r2SCAN+rVV10 gives Sr₄N₂Cl₅ (Immm) an average atomic basin volume of strontium from Bader analysis of 18.1 Å3, an average atomic basin volume of nitrogen from Bader analysis of 16.0 Å3 and an average atomic basin volume of chlorine from Bader analysis of 32.3 Å3.